DFT results

Q: What does transition-state theory on HSE06-D3(BJ)//r2SCAN+rVV10 give for the reaction [C6H5N]H* + Ru(EtCp)2 → [C6H5N]Ru(EtCp)* + EtCpH (Ru(EtCp)2 = bis(ethylcyclopentadienyl)ruthenium) at a full inhibitor layer of aniline (bound by aniline + OH* → C6H6N* + H2O; 4.5 per nm²), less one molecule per cell, on amorphous Al2O3 with 7.2 OH/nm² (1.11 nm² cell, gas at 10 Pa) (remark: not checked against measurements; a higher saddle may lie on the way; crowded by its periodic images; one patch of a glass that a learned potential made; the slab has a lower form; with estimated vibrations)?
A: The log10 of the net turnover frequency in s⁻¹ at 150 °C, neglecting competing reactions is -43.0, the log10 of the net turnover frequency in s⁻¹ at 250 °C, neglecting competing reactions is -35.3 and the log10 of the net turnover frequency in s⁻¹ at 350 °C, neglecting competing reactions is -30.0.

Q: What does LC-ωPBE-D3(BJ)/SMD//B3LYP-D4 give for Si–O bond cleavage in Si(OSiH3)F2-OSiH3 (a cluster model of SiO2) by HF in aqueous solution (3 further explicit waters, etchant at 1 mol/L, an alternative to the lowest path found, associative path) (remark: this method missed its lab check)?
A: The Gibbs free energy barrier at 25 °C (largest rise from the reactants or any preceding minimum) is 59.1 kJ/mol.

Task: estimate the ωB97M-V/SMD//B3LYP-D4 result for Si–O bond cleavage in SiF3-OGe(OH)3 (a cluster model of SiGe oxide) by HF in aqueous solution (3 further explicit waters, etchant at 1 mol/L, associative path) (remark: this method missed its lab check; the change with temperature is unreliable).
Answer: Gibbs free energy barrier at 80 °C (largest rise from the reactants or any preceding minimum) 44.0 kJ/mol and log10 of the per-bond transition state theory rate in s⁻¹ at 80 °C in 1 M etchant 6.4

Q: What does optB88-vdW//rev-vdW-DF2 give for the reaction Mo(CH2CHCH2)Cp(CO)2* + O* → MoCp(CO)2* + CH2CH(CH2)O* on Mo(110) (remark: the same calculation in rev-vdW-DF2 missed its lab check; only an estimate, as no saddle converged)?
A: The barrier height from the separately adsorbed reactants is 1.39 eV.

Task: estimate the r2SCAN+rVV10//rev-vdW-DF2 result for NH2(ads) on Al-terminated CuAl2(001), θ phase (remark: the same calculation in rev-vdW-DF2 missed its lab check).
Answer: reaction energy of formation from gaseous NH3 and gaseous H2 -1.50 eV

Q: What does harmonic transition-state theory on rev-vdW-DF2 give for scission of HCO* into CH* and O* on the (011) face of IrSi terminated by Si (axes b < a < c) (remark: this method missed its lab check on barriers)?
A: The log10(k1/s⁻¹), forward step, T = 200 °C is 0.2, the log10(k1/s⁻¹), forward step, T = 300 °C is 2.5, the log10(k1/s⁻¹), forward step, T = 400 °C is 4.1 and the log10 of the reverse rate coefficient in s⁻¹ per surface site at 300 °C, for unit coverages of the reacting species is 11.0.

Task: estimate the r²SCAN result for C on O's site in beta-Ga2O3 (C2/m) (on the O site with 4 Ga neighbours at a mean 2.01 Å, net spin 1 μB at charge -1 and 0 μB at charge -2, in a metastable form at charge -1) (remark: such values missed their lab check).
Answer: relaxation energy in charge state -1, from the equilibrium geometry of charge state -2 0.94 eV, SHR in charge state -1, from the geometry of charge state -2 23, effective phonon energy at charge -1, -1/-2 configuration coordinate 34 meV, relaxation energy in charge state -2, from the equilibrium geometry of charge state -1 1.04 eV, SHR in charge state -2, from the geometry of charge state -1 23 and effective phonon energy at charge -2, -1/-2 configuration coordinate 39 meV

Q: What does r2SCAN-D4/SMD//B3LYP-D4 give for Si nitride Si-N scission by H3PO4 (SiH(OH)2-NHSiH3 cluster, aqueous phase) (3 further explicit waters, etchant at 1 mol/L, associative path) (remark: this method missed its lab check; the change with temperature is unreliable; ωB97M-V's Si-N barriers are far below those from measured etch rates)?
A: The log10 of the per-bond transition state theory rate in s⁻¹ at 80 °C in 1 M etchant is 6.6 and the log10 of the per-bond transition state theory rate in s⁻¹ at 160 °C in 1 M etchant is 5.7.

Task: estimate the r2SCAN+rVV10 result for SbEt3 adsorbed on bare Cu(111) (coverage 0.67 per nm², intact).
Answer: deformation energy of the substrate 0.01 eV, adsorbate contribution to the deformation energy 0.07 eV, adsorbate-slab interaction energy, excluding deformation energies -2.02 eV and nonlocal vdW term of the adsorption energy -0.70 eV

Task: estimate the r2SCAN ΔSCF on r2SCAN+rVV10 geometries result for a surface O atom (bonded to H and Ga, and to Si of the adsorbate; donating an H bond to O; 0.4 Å above the adsorbate-free surface's top heavy atom) beside intact adsorbed SiH2Cl2 on amorphous InGaZnO4 with 6.9 OH per nm² (coverage 0.86 per nm²) (remark: its lab check passed, but had no case like this; one small patch, and a learned potential made the glass; the surface is metastable, as it has a lower form; at best metastable, as a reacted form is lower).
Answer: binding energy Eb of the oxygen 1s level with respect to the vacuum level of the surface without adsorbates (calibrated to one measured line) 537.56 eV, ΔBE(O 1s) vs. the substrate peak 3.02 eV, initial-state contribution to the O 1s core-level shift relative to the substrate peak 1.72 eV and O 1s XPS shift due to final-state effects, measured from the substrate's own peak 1.30 eV

Q: What does PBEsol on rescaled r2SCAN geometries give for an additional F atom in a-WN (in one cell, at the highest saddle of the easiest endless path, with nearby atoms W 2.05, N 2.26, N 2.30, W 2.40, W 2.45 Å away, without zero-point energy) (remark: not checked against measurements; for H in metallic glasses such barriers are mostly above the measured ones; a learned potential made the glass)?
A: The Ea,perm (per atom, vs. F2 gas) is 0.43 eV and the diffusion activation energy ED is 2.87 eV.

Task: estimate the r2SCAN ΔSCF on r2SCAN+rVV10 geometries result for an O atom (in ClMoO2; bonded to Mo, and to Ru of the surface; one of 2 alike) of the adsorbed product of the step MoO2Cl2 → MoO2Cl* + Cl* on bare Ru(0001) (coverage 0.99 per nm²) (remark: its lab check passed, but had no case like this; the product may have lower forms).
Answer: Fermi-referenced O 1s XPS binding energy calibrated to a single measured peak 529.96 eV